With r2SCAN+U, we obtain for Na4FeO3 [Cc] a vibrational free energy (50 K) of 48 meV/atom, a vibrational free energy (100 K) of 46 meV/atom, a vibrational free energy (200 K) of 34 meV/atom, a vibrational free energy (298 K) of 12 meV/atom, a vibrational free energy (600 K) of -93 meV/atom and a vibrational free energy (1000 K) of -291 meV/atom.